Simulation summary

r2SCAN predicts that Li4C2S5O (P1) (remark: doubtful: it includes the strain energy of another functional's geometry) has an energy of mixing from Li2CO3 and Li2CS3 in the C2/c structure of 17.59 meV/atom.